We ran rev-vdW-DF2//r²SCAN+rVV10 on the removal of one surface atom as ZrF4(g) on reorganized form of the bare monoclinic ZrO₂ (001) facet after removal of 11.2 O/nm² and addition of 2 F in place of each (1.07 nm² supercell) (remark: not checked against measurements; a rebuilt layer, which a real surface needn't reach; an upper bound) and found that its removal energy (at the easiest site found, with any ligands taken from the surface) is 5.02 eV.

We ran HSE06 on hafnium-site titanium paired with zirconium-site lanthanum in hafnium zirconate (Pc, no. 7) (polar orthorhombic phase, Hf and Zr in alternate (001) planes, charge 0, spin 1/2, about C1 symmetry, nucleus: Hf with 7 O at 2.01 to 2.32 Å, 2.14 Å from the atom with the most spin) (remark: a lower, rearranged state exists; the isotropic part lacks core polarization) and found that its isotropic ¹⁷⁷Hf hyperfine coupling a is -3.42 MHz and its axial ¹⁷⁷Hf hyperfine coupling b (A∥ = a + 2b) is 2.31 MHz.

When an isolated 1.96 nm thick (111) slab of Al₂Sc (Fd3̄m, no. 227) (17 atomic planes, Al termination top and bottom, bulk-truncated d_12(Al–Sc) = 1.64 Å, 300 K, I ∥ [12̄1]) is calculated with PBEsol on rescaled r²SCAN geometries (remark: not checked against measurements), the ballistic conductance per width (Fermi level shifted by -0.2 eV) is 13.6 G₀/nm, the ballistic conductance per width (Fermi level shifted by -0.1 eV) is 12.2 G₀/nm, the ballistic conductance per width (Fermi level shifted by +0.1 eV) is 9.09 G₀/nm and the ballistic conductance per width (Fermi level shifted by +0.2 eV) is 8.66 G₀/nm.

We ran ωB97X-D3(BJ) on the gas-phase ligand-exchange reaction WO(CH₃)₃Cl + Al(CH₃)₃ → WO(CH₃)₄ + Al(CH₃)₂Cl and found that its W-Cl distance (reacting bond in the first reactant) is 2.30 Å, its W-Cl Mayer bond order (reacting bond in the first reactant) is 1.06, its Hirshfeld charge on the W in the first reactant is 0.70 e, its Al-C distance (reacting bond in the second reactant) is 1.96 Å, its Al-C Mayer bond order (reacting bond in the second reactant) is 1.05 and its Hirshfeld charge on the Al in the second reactant is 0.59 e.

We ran HSE06 on r²SCAN+rVV10 geometries on tetragonal (P42/nmc) HfO2 with Sc on 12.5% of the cation sites and Mo on 6.25% of the cation sites (stress-free, one quasi-random Hf26Sc4Mo2O64 cell) (remark: not checked against measurements; the tetragonal cell is distorted, and is tetragonal only on average) and found that its computed band gap (counting any defect levels) is 3.6 eV.

When a shorted capacitor of polar (Pca21) HfO2 (111) between Ru(0001) electrodes (6 cation planes thick, hcp Ru strained to fit the film, abrupt single-domain model, polarization counted from cubic fluorite, with 1/2 N added for each outermost cation at its top interface, at the top electrode) is calculated with LDA on r²SCAN+rVV10 geometries (remark: the same calculation in r2SCAN+rVV10 missed its lab check; includes any change in the interface's bonding), the change in the electron barrier on polarization switching (pointing away from the electrode minus toward it) is -0.04 eV.

When molybdenum cyclo[CCHCHCHCH] species on Si-terminated Mo₅Si₃(110) is calculated with optB88-vdW//rev-vdW-DF2 (remark: the same calculation in rev-vdW-DF2 missed its lab check), the formation energy (against Mo(s), CH4(g) and H2(g)) is 5.39 eV.

We ran r²SCAN+rVV10 on (Be, Si)-codoped w-GaN with Be on 4.17% and Si on 4.17% of cation sites (unstressed single-domain crystal, disorder represented by a single Ga₄₄Be₂Si₂N₄₈ quasirandom cell) (remark: not checked against measurements) and found that its elastic constant C11 is 370 GPa, its elastic constant C12 is 136 GPa, its elastic constant C13 is 98 GPa, its elastic constant C33 is 408 GPa and its elastic constant C44 is 99 GPa.

When the etch step (*C)2(*CF)CF + H(g) → (*C)(*CF)CHF + *C• (H• breaking the C-C back bond) on diamond(100)(2×1) with each dimer atom capped by one F (1.01 nm² supercell) is calculated with rev-vdW-DF2//r²SCAN+rVV10 (remark: not checked against measurements), the adsorption energy before reaction (negative if bound) is -0.04 eV and the reaction energy (from the separated reactants to the product) is 1.30 eV.

We ran PBEsol ΔSCF on r²SCAN+rVV10 geometries on an N atom (bonded to C and W; accepting an H bond from O) of intact adsorbed W(NtBu)2(NMe2)2 on Al₂O₃ (amorphous, 7.2 surface OH per nm²) (surface coverage 0.45 nm⁻²) (remark: not checked against measurements; one small patch, and a learned potential made the glass; the surface is metastable, as it has a lower form; at best metastable, as a reacted form is lower) and found that its core-level N 1s binding-energy shift (relative to N bonded to C and W in gaseous W(NtBu)2(NMe2)2) is 0.20 eV.

We ran PBEsol on r²SCAN geometries on amorphous Ta₅₀Si₂₀N₃₀ with one Ta atom replaced by Cu (site-averaged) (remark: not checked against measurements; a learned potential made the glass; some hops end in hardly any well; only 1 site gave a value; sites were chosen for an easy hop of the host's atom) and found that its activation energy of the vacancy hop relative to Ta's own (barrier difference less binding) is -0.91 eV.

We ran r2SCAN on gallium-site scandium paired with gallium-site boron in wurtzite gallium mononitride (charge +1, Cs symmetry, local vibrational mode: the 2nd highest of 8) and found that its isotope shift of the harmonic wavenumber (¹⁰B in place of ¹¹B at the defect's B) is 31.1 cm-1.